Calculated properties

ordered LiIn0.5Al0.5Se0.5S1.5 (space group P1), (001)-plane biaxial strain: -1.6% | r2SCAN meta-GGA | wavenumber of the lowest-lying optical phonon at the Brillouin zone centre (negative if imaginary) 88.27 1/cm
ordered AuMg0.5Zn0.5 (space group P4/mmm), keeping the Au2AgZn lattice | MACE-MPA-0 (machine-learned potential) | wavenumber of the lowest-lying optical phonon at the Brillouin zone centre (negative if imaginary) 50.48 1/cm